Calculated properties

When 4H-SiC (P63mc) at a substitutional Mg doping level of 7.6×10²⁰/cm³ (1.56% of Si lattice sites) (ordered array of neutral impurities on quasi-cubic (k) sites, 4 nearest-neighbor C, pure host's r2SCAN lattice, local symmetry 3m, spin-orbit coupling neglected) is calculated with r2SCAN (remark: not checked against measurements; another form is close in energy, and other methods may prefer it), the shift of the conduction band minimum on doping, referenced to the host atomic cores is 0.037 eV, the unfolded weight at the conduction band edge E_c is 99 %, the projection of the CBM state onto Mg is 0.2 % and the conduction band edge spin splitting (minority minus majority) is 0.006 eV. We ran TASK on r2SCAN geometries on 4H-SiC (P63mc) with a substitutional Cd concentration of 1.3×10²¹/cm³ (2.78% of Si lattice sites) (periodically repeated neutral dopants, h site coordinated by 4 C, r2SCAN lattice constants of the pristine host, site symmetry 3m, no SOC) (remark: not checked against measurements; another form is close in energy, and other methods may prefer it) and found that its shift of the conduction band minimum on doping, referenced to the host atomic cores is 0.142 eV, its unfolded weight at the conduction band edge E_c is 94 %, its projection of the CBM state onto Cd is 1.5 % and its conduction band edge spin splitting (minority minus majority) is 0.025 eV. When Ia-3 In2O3 containing 1.9×10²¹ P atoms/cm³ in place of 6.25% of the In atoms (periodically repeated neutral dopants, site with 6 O neighbors and point symmetry 2, r2SCAN lattice constants of the pristine host, no SOC) is calculated with LAK on r2SCAN geometries (remark: not checked against measurements; the host is distorted throughout the cell), the shift of the conduction band minimum on doping, referenced to the host atomic cores is -0.241 eV, the unfolded weight at the conduction band edge E_c is 84 % and the projection of the CBM state onto P is 1.2 %. When Sb-doped InGaZnO4 (R3m, 25% of Zn sites substituted, 3.1×10²¹ cm⁻³) (crystal with Ga and Zn on separate layers, periodic array of neutral dopants, at the pristine r2SCAN lattice, dopant site point group 1, spin-orbit coupling not included) is calculated with LAK on r2SCAN geometries (remark: not checked against measurements; the host is distorted throughout the cell; another form is close in energy, and other methods may prefer it), the shift of the conduction band minimum on doping, referenced to the host atomic cores is 0.755 eV, the unfolded weight at the conduction band edge E_c is 59 % and the projection of the CBM state onto Sb is 14 %. We ran HSE06 on r2SCAN+rVV10 geometries on 2H-WSe2 (P63/mmc) with V on 12.5% of the W sites (2.0×10²¹ cm⁻³) (bulk layered crystal, periodic array of neutral dopants, at the undoped r2SCAN+rVV10 lattice, no spin-orbit coupling) (remark: not checked against measurements) and found that its shift of the conduction band minimum on doping, referenced to the host atomic cores is 0.083 eV, its unfolded weight at the conduction band edge E_c is 94 %, its projection of the CBM state onto V is 14 % and its conduction band edge spin splitting (minority minus majority) is 0.164 eV. We ran LAK on r2SCAN geometries on Si (Fd-3m) doped with 0.781 at.% substitutional Mn (3.9×10²⁰ cm⁻³) (periodic charge-neutral doping, pristine r2SCAN lattice constants, SOC not included) (remark: not checked against measurements) and found that its shift of the conduction band minimum on doping, referenced to the host atomic cores is 0.021 eV, its unfolded weight at the conduction band edge E_c is 93 %, its projection of the CBM state onto Mn is 6.3 % and its conduction band edge spin splitting (minority minus majority) is -0.049 eV. When hexagonal ZnO (P63mc) with Mn substituting for 2.78% of the Zn atoms (1.2×10²¹ cm⁻³) (periodic charge-neutral doping, pristine r2SCAN lattice constants, SOC not included) is calculated with TASK on r2SCAN geometries (remark: not checked against measurements), the shift of the conduction band minimum on doping, referenced to the host atomic cores is 0.032 eV, the unfolded weight at the conduction band edge E_c is 99 %, the projection of the CBM state onto Mn is 1.0 % and the conduction band edge spin splitting (minority minus majority) is 0.069 eV. We ran HSE06 on r2SCAN geometries on Ge-substituted cubic BN (F-43m) ([Ge] = 5.3×10²¹ cm⁻³, 6.25% of N sites) (periodically repeated neutral impurity with -43m point symmetry, at the pure host's r2SCAN lattice constants, SOC not included) (remark: not checked against measurements; another form is close in energy, and other methods may prefer it; its carriers are neither clearly free nor bound) and found that its shift of the conduction band minimum on doping, referenced to the host atomic cores is 0.080 eV, its unfolded weight at the conduction band edge E_c is 93 % and its projection of the CBM state onto Ge is 8.1 %. We ran r2SCAN on 4H-SiC (P63mc) at a substitutional Sb doping level of 3.8×10²⁰/cm³ (0.781% of C lattice sites) (periodically repeated neutral dopants, h site coordinated by 4 Si, r2SCAN lattice constants of the pristine host, site symmetry 3m, no SOC) (remark: not checked against measurements; another form is close in energy, and other methods may prefer it) and found that its shift of the conduction band minimum on doping, referenced to the host atomic cores is -0.063 eV, its unfolded weight at the conduction band edge E_c is 88 % and its projection of the CBM state onto Sb is 2.0 %.